DFT-r2SCAN gives the (11-21) CaCu5-type YNi5 surface an E_surf of 2.06 J/m2.
DFT-r2SCAN predicts that the (20-21) Mn6Si2B surface in P-62m has an E_surf of 1.95 J/m2.
DFT-r2SCAN gives the (111) face of Ni3B (trinickel boride) in Pnma (no spin) an E_surf of 2.58 J/m2.
DFT-r2SCAN predicts that the (101) YFe6Ga6 surface in Immm has an E_surf of 1.65 J/m2.
DFT-r2SCAN gives the (130) surface of Ti3SnO in Cmcm an E_surf of 1.16 J/m2.
DFT-r2SCAN predicts that the (22-43) hexagonal tantalum disilicide surface has an E_surf of 2.23 J/m2.
DFT-r2SCAN predicts that the (21-30) CoRuGa surface in P63/mmc has an E_surf of 1.75 J/m2.
r2SCAN+rVV10 predicts that the (110) surface of tetragonal SiS2 in I-42d has an E_surf of 0.80 J/m2.
DFT-r2SCAN predicts that the (20-21) CaRh3B2 surface in P6/mmm has an E_surf of 1.85 J/m2.
r2SCAN+rVV10 gives the (211) CoGa2 surface in P4/mmm (no spin) an E_surf of 1.73 J/m2.
DFT-r2SCAN gives the (110) Sc2TiN3 surface in I4/mmm an E_surf of 1.32 J/m2.
DFT-r2SCAN predicts that the (114) Ba2NbVO6 surface in I4/mmm has an E_surf of 1.18 J/m2.
r2SCAN+rVV10 gives the (20-1) surface of SeI3 in C2/m an E_surf of 0.18 J/m2.
r2SCAN+rVV10 gives the (0001) CsK2Au3Sb2 surface in R-3m (remark: may be polar) an E_surf of 0.46 J/m2.
r2SCAN+rVV10 gives the (111) face of C22F14 (perfluoropentacene) in C2/m an E_surf of 0.11 J/m2.
r2SCAN+D4 predicts that the (11-1) surface of C6F8 in P21/c has an E_surf of 0.08 J/m2.
r2SCAN+rVV10 gives the (001) Tl3S2 surface in Pm an E_surf of 0.32 J/m2.
DFT-r2SCAN predicts that the (010) Ti2Sn3O10 surface in Cmm2 has an E_surf of 0.94 J/m2.
DFT-r2SCAN predicts that the (10-11) surface of Tc4Co11Ge5 in R-3m has an E_surf of 2.08 J/m2.
DFT-r2SCAN predicts that the (100) Fe13Ge3 surface in Pm-3m has an E_surf of 1.86 J/m2.
DFT-r2SCAN gives the (010) CaIr3Si2 surface in Imma an E_surf of 2.04 J/m2.
DFT-r2SCAN gives the (110) ZrMoN2 surface in Pnma an E_surf of 2.15 J/m2.
DFT-r2SCAN gives the (111) Ta6AlSb surface in Pm-3 an E_surf of 2.05 J/m2.
DFT-r2SCAN predicts that the (131) TiTaSi surface in Fddd has an E_surf of 2.59 J/m2.